Computed values

crystal	symmetry	theory	configurational energy (Pmn21 ordering taken as zero) [meV/atom]
ordered GeS0.5Se0.5	P21/m, #11	rVV10	-0.510